compound  space group  system  functional  density of states within about 0.4 eV of the Fermi energy [states/eV per atom]
Ge5Sn  Pmm2, No. 25  neutral Sn vacancy (V_Sn), 24-atom host supercell  vdW-DF3-opt1  0.258